Computed values

Compound	Symmetry	System	Functional	V/N [A^3/atom]
V4NbGe4	I4/m	-	r2SCAN+SOC	15
Sc₂GeSe	C2/m, #12	-	DFT-r2SCAN	21
CuTaTi₂	P4/mmm, #123	-	DFT-PBEsol	15
Ga2AlAsSe2S	Cm	-	DFT-PBEsol	24
HPbSeCl	C2/m, #12	-	rVV10	25
ZnMg₅O₆	P6̄m2, #187	at a pressure of 4 GPa	DFT-PBEsol	11
In3AlSbAs3	R3m	-	r2SCAN+D3(BJ)-ATM	28
Sn2PbSi	P-6m2	-2% uniaxial strain along [0001]	DFT-HSE06	32
In2BiSbS2	Cm	-	r2SCAN+D3(BJ)	30
Ru₂Ti	P6̄m2, #187	-	vdW-DF3-opt2	14
AlZnMgCa	F4̄3m, #216	at a pressure of 1.5 GPa	DFT-PBEsol	20
infinite-layer CuSrO₂	P4/mmm, #123	-	DFT-PBEsol	13
PoTeSe₄	C2, #5	-	HSE06+D3(BJ)	27
Cu₆MoNb	P4/mmm, #123	-	DFT-r2SCAN	13
SnAl₃Ca₂Ge₄	Cm, #8	-	DFT-PBEsol	22
KS	Immm	-	PBEsol+D3	31